{"formula": "Be3ZnCd2Se3Te3", "sg": "P31m", "xc": "HSE06", "calculated smallest direct gap [eV]": 2.342}
{"formula": "SrHOI", "sg": "P6₃mc, no. 186", "case": "(112̄0)-oriented surface, t_film = 8.4 Å", "xc": "r²SCAN", "electron affinity [eV]": 1.62}
{"formula": "W₂MoCrN₄", "sg": "P6̄m2, no. 187", "case": "neutral nitrogen monovacancy (V_N) (next to 3 Cr and 3 W), 32-atom host supercell", "xc": "r²SCAN+SOC", "density of states within about 0.4 eV of the Fermi level [states/eV per atom]": 0.434}
{"formula": "Cu₂Al", "case": "film with its surfaces parallel to the (001) planes, t ≈ 11 Å, outermost Al atoms replaced with Sn", "xc": "WC", "work function [eV]": 4.44}
{"formula": "PtGe2", "sg": "Fm-3m", "case": "(111) surface, 10.4 Å film", "xc": "HSE06", "calculated band gap [eV]": 0.00, "lab value": "bulk PtGe2 (Pnnm): band gap 0 eV (metallic, no gap)"}
{"formula": "ordered Zr₁.₅Ti₁.₅Ir", "sg": "R32, no. 155", "xc": "PET-OMat-S (machine-learned potential)", "remark": "doubtful: the cell is unstable against strain in DFT", "shear modulus (Hill average) [GPa]": 24.05, "Young's modulus (Hill average) [GPa]": 68.48, "Poisson's ratio (Hill average)": 0.424, "longitudinal speed of sound in a polycrystal [km/s]": 4.420, "transverse speed of sound in a polycrystal [km/s]": 1.607, "elastic Debye temperature [K]": 207.8}
{"formula": "Co5GaAl4", "sg": "P4/mmm", "case": "(110) surface, 6.0 Å film", "xc": "SevenNet-l3i5 (machine-learned potential)", "surface energy [J/m2]": 1.74}
{"formula": "Ca₂Rh₄GaSn₃", "sg": "C222, no. 21", "case": "lead replacing tin (Pb_Sn) (4-fold site), 1 in every 9 substituted", "xc": "HSE06", "substitution energy [eV]": 0.90}
{"formula": "double perovskite Sr₂AlTaO₆", "case": "mercury replacing aluminum (Hg_Al), 1 in every 4 substituted", "xc": "r²SCAN", "calculated gap between filled and empty levels [eV]": 0.000}
{"formula": "SnAsSe₃", "sg": "P6₃mc, no. 186", "case": "two-dimensional crystal, 3 layers thick", "xc": "r²SCAN+D3(BJ)", "cleavage energy [J/m2]": 0.36}
{"formula": "ordered Mg₀.₅Cd₀.₁₂₅Zn₀.₃₇₅O", "sg": "Pm, no. 6", "case": "neutral zinc monovacancy (V_Zn) (site 3 of 3), 32-atom host supercell", "xc": "PBEsol+SOC", "net spin moment of the cell [μB]": 1.999, "largest spin moment on one atom [μB]": 0.446, "largest orbital moment on one atom, in size [μB]": 0.003}
{"formula": "CsMgKTe₂", "sg": "C2/m, no. 12", "xc": "PET-OMAD-S (machine-learned potential)", "bulk modulus [GPa]": 12}
{"formula": "ScMnRh₂", "sg": "Fm3̄m, no. 225", "case": "(110)-oriented surface, t_film = 6.5 Å", "xc": "HSE06", "calculated band gap [eV]": 0.00}
{"formula": "AuGa5Te8", "sg": "P-42m", "xc": "SCAN", "calculated widest gap near the Fermi level [eV]": 0.387, "calculated gap between filled and empty levels [eV]": 0.387}
{"formula": "Y₂GaSi₂", "sg": "P4/mbm, no. 127", "case": "neutral interstitial hydrogen atom (Hᵢ), 30-atom host supercell", "xc": "r²SCAN", "density of states within about 0.4 eV of the Fermi level [states/eV per atom]": 0.341}
{"formula": "ordered Ta₀.₇₅Nb₀.₂₅P", "sg": "Cm, no. 8", "xc": "mTASK", "density of states within about 0.4 eV of the Fermi level [states/eV per atom]": 0.407}
{"formula": "AlSb", "sg": "Pa-3", "case": "Hg substituting for Al, 1 in 16", "xc": "GGA-PBEsol", "substitution energy [eV]": 0.40}
{"formula": "NbRu₂NiAl₂", "sg": "Amm2, no. 38", "xc": "PET-OMat-S (machine-learned potential)", "shear modulus (Hill average) [GPa]": 79.59, "Young's modulus (Hill average) [GPa]": 210.2, "Poisson's ratio (Hill average)": 0.320, "longitudinal speed of sound in a polycrystal [km/s]": 6.129, "transverse speed of sound in a polycrystal [km/s]": 3.151, "elastic Debye temperature [K]": 435.1}
{"formula": "Ti₄CrCN₄", "sg": "R3m, no. 160", "case": "lead replacing titanium (Pb_Ti) (site 2 of 4), 1 in every 16 substituted", "xc": "r²SCAN", "lattice constant a [Å]": 3.026, "lattice constant c [Å]": 36.94, "mean distance from the doped site to its 6 nearest neighbours [Å]": 2.277, "change in volume per atom [%]": 2.813}
{"formula": "Fe₂P₂O₇", "sg": "C2/m, no. 12", "case": "antimony replacing phosphorus (Sb_P), 1 in every 6 substituted", "xc": "r²SCAN", "remark": "doubtful: the cells may differ in a second way, such as a distortion that only some of them made, so their differences needn't come from the stated change", "lattice constant a [Å]": 6.540, "lattice constant b [Å]": 8.112, "lattice constant c [Å]": 4.855, "change in volume per atom [%]": 4.127}
{"formula": "ordered MgPd₅Al₁.₅Ga₀.₅", "sg": "Amm2, no. 38", "xc": "GGA-PBEsol", "energy of formation [eV/atom]": -0.75}
{"formula": "Ni₃B", "sg": "I4̄2m, no. 121", "xc": "HISS", "density of states within about 0.4 eV of the Fermi level [states/eV per atom]": 0.400}
{"formula": "Hf₅TiCN₅", "sg": "Pm, no. 6", "case": "neutral nitrogen monovacancy (V_N) (site 1 of 5), 24-atom host supercell", "xc": "HSE06", "density of states within about 0.4 eV of the Fermi level [states/eV per atom]": 0.265}
{"formula": "Ag2Ga2SSe3", "sg": "C2", "xc": "LDA", "energy of formation [eV/atom]": -0.44}
{"formula": "Ga₂AlP₂Sb", "sg": "Imm2, no. 44", "xc": "HSE06", "calculated smallest direct gap [eV]": 1.554}
{"formula": "Si₈CGe₇", "sg": "Pmm2, no. 25", "case": "bismuth replacing silicon (Bi_Si) (site 4 of 6), 1 in every 16 substituted", "xc": "PET-OMAD-S (machine-learned potential)", "substitution energy [eV]": 1.51}
{"formula": "Fe₁₃Ge₃", "sg": "Pm3̄m, no. 221", "case": "aluminum replacing germanium (Al_Ge), 1 in every 6 substituted", "xc": "GGA-PBEsol", "substitution energy [eV]": -0.21}
{"formula": "ordered In₀.₁₂₅Ga₀.₆₂₅Al₀.₂₅P", "sg": "Pm, no. 6", "case": "neutral gallium monovacancy (V_Ga) (site 3 of 5), 32-site supercell, all Δμ = 0 relative to the elemental phases", "xc": "r²SCAN", "defect formation energy [eV]": 4.65}
{"formula": "Ti₄VN₄", "sg": "I4/m, no. 87", "case": "(001)-oriented surface, t_film = 4.2 Å", "xc": "r²SCAN", "density of states within about 0.2 eV of the Fermi level [states/eV per atom]": 0.651}
{"formula": "RuSi₄P₄", "sg": "P1, no. 1", "case": "tin replacing phosphorus (Sn_P) (site 4 of 4), 1 in every 24 substituted", "xc": "optB88-vdW", "remark": "doubtful: it includes the strain energy of another functional's geometry", "substitution energy [eV]": 2.84}
{"formula": "Pt7Ag4", "sg": "C2/m", "case": "(001) surface, 6.7 Å film", "xc": "GGA-PBEsol", "work function [eV]": 5.61}
{"formula": "YAg₂Al₂", "sg": "Cmme, no. 67", "case": "cadmium replacing aluminum (Cd_Al) (5-fold site), 1 in every 12 substituted", "xc": "GGA-PBEsol", "density of states within about 0.4 eV of the Fermi level [states/eV per atom]": 0.519}